crystal & symmetry & theory & remark & highest zone-center phonon frequency [cm-1] \\
\hline
AgGaTe$_2$ & I$\bar{4}$2d & LAK & without LO-TO splitting & 193 \\